Simulation summary

We ran a search for surface states (r²SCAN) on YScO2Te in No. 63 and found that its calculated portion of the bandgap spanned by surface states is 0.02 eV, its calculated band gap narrowing due to occupied surface states is 0.02 eV and its calculated extension of empty surface states into the gap from the conduction band edge is 0.00 eV.
We ran a search for surface states (r²SCAN) on Y2O2Te in No. 139 and found that its calculated portion of the bandgap spanned by surface states is 0.07 eV, its calculated band gap narrowing due to occupied surface states is 0.00 eV and its calculated extension of empty surface states into the gap from the conduction band edge is 0.07 eV.
When wittichenite BiCu3S3 is calculated with a search for surface states (r²SCAN+rVV10), the calculated portion of the bandgap spanned by surface states is 0.00 eV, the calculated band gap narrowing due to occupied surface states is 0.00 eV and the calculated extension of empty surface states into the gap from the conduction band edge is 0.00 eV.